Computed values

Crystal, Space group, Method, Result
Li2Cu(AsO4)(CO3), P21/m, DFT (r2SCAN), energy above hull 61 meV/atom; cohesive energy 4.59 eV/atom; density 3.38 g/cm³
Sn6P2Se3S, C2/m, r²SCAN+rVV10, shear modulus 29.1 GPa; Young's modulus 75.8 GPa; Poisson ratio 0.30; density 5.96 g/cm³; hydrostatic bulk modulus 63.8 GPa; universal anisotropy index 1.5
CsSnSe3, P-1, r²SCAN+rVV10 shifted to the HSE06 gap, refractive index at long wavelengths 2.45; electronic permittivity 6.00; refractive index at 589 nm 2.76; birefringence at long wavelengths 0.386; birefringence at 589 nm 0.636; onset of direct absorption at 1 per μm 2.25 eV
ZrGe, Cmcm, DFT (r2SCAN), bulk modulus 131 GPa